optB88-vdW predicts that Ni2PdPtSi2 (P4mm) has a mean density of states in a window of roughly ±0.2 eV centred on EF of 0.164 states/eV per atom.

SCAN+rVV10 predicts that InGe2Sb (I-42d) has a mean density of states in a window of roughly ±0.2 eV centred on EF of 0.043 states/eV per atom.

DFT-PBEsol predicts that CoPt2NiSi2 (R3m) (+1.5% biaxial strain in the (0001) plane, other dimensions held) has a mean density of states in a window of roughly ±0.2 eV centred on EF of 0.351 states/eV per atom, an elastic strain energy of 9.446 meV per atom and an average in-plane stress (tensile positive) of 7.155 GPa.

hybrid DFT (HSE06) gives TiSrSb (I4/mmm) (on the lattice of SrScSb) a mean density of states in a window of roughly ±0.2 eV centred on EF of 0.363 states/eV per atom, a near-EF spin polarization of 97.22 % and a maximum atom-resolved spin moment of 1.651 Bohr magnetons.

rev-vdW-DF2 predicts that AlMo5 (Cmmm) (on the lattice of Ta5Al) has a mean density of states in a window of roughly ±0.2 eV centred on EF of 1.037 states/eV per atom.

DFT (LDA) predicts that Ga2Cu2Ge (P-3m1) has a mean density of states in a window of roughly ±0.2 eV centred on EF of 0.340 states/eV per atom.

r²SCAN-L gives Bi2Te3-type In2Te3 (-2.4% uniaxial strain along [0001]) a mean density of states in a window of roughly ±0.2 eV centred on EF of 0.236 states/eV per atom.

SCAN gives Zr2Si (I4/mcm) (+1.6% biaxial strain in the (001) plane, other dimensions held) a mean density of states in a window of roughly ±0.2 eV centred on EF of 0.453 states/eV per atom.

DFT-PBEsol predicts that VAgGe (P4/nmm) (on the lattice of MgVGe) has a mean density of states in a window of roughly ±0.2 eV centred on EF of 0.957 states/eV per atom, a direction-averaged ωp of 4.184 eV, an intraband plasma energy for polarisation parallel to the basal plane of 4.643 eV, a c-axis Drude plasma frequency of 3.068 eV, a direction-averaged ρλ of 10.26 10⁻¹⁶ Ω m² and a ρλ perpendicular to the c-axis of 8.495 10⁻¹⁶ Ω m².

DFT (LDA) gives TiZrBSe (R3m) a mean density of states in a window of roughly ±0.2 eV centred on EF of 0.491 states/eV per atom and an average Fermi velocity of 3.619 10⁵ m/s.

DFT (r2SCAN) gives Nb2AlC (R3m) (on the lattice of Nb2GaC) a mean density of states in a window of roughly ±0.2 eV centred on EF of 0.367 states/eV per atom and an average Fermi velocity of 5.119 10⁵ m/s.

optB88-vdW gives TaCrC (P3m1) (-0.75% biaxial strain in the (11-20) plane) a mean density of states in a window of roughly ±0.2 eV centred on EF of 0.441 states/eV per atom and an average Fermi velocity of 3.878 10⁵ m/s.

DFT (LDA) predicts that MoW (Fd-3m) (remark: doubtful) has a mean density of states in a window of roughly ±0.2 eV centred on EF of 0.552 states/eV per atom and an average Fermi velocity of 4.744 10⁵ m/s.

hybrid DFT (HSE06) gives Al6Cu2YLa (Amm2) (on the lattice of LaYCu2In6) a mean density of states in a window of roughly ±0.2 eV centred on EF of 0.215 states/eV per atom.

OFR2 gives beta-Sn (I41/amd) (-0.8% biaxial strain in the (100) plane) a mean density of states in a window of roughly ±0.2 eV centred on EF of 0.455 states/eV per atom, an average Fermi velocity of 12.82 10⁵ m/s, an elastic strain energy of 0.763 meV per atom and an average in-plane stress (tensile positive) of -0.706 GPa.

r²SCAN+SOC predicts that Ca2PtRh3 (R-3m) has a mean density of states in a window of roughly ±0.2 eV centred on EF of 0.765 states/eV per atom.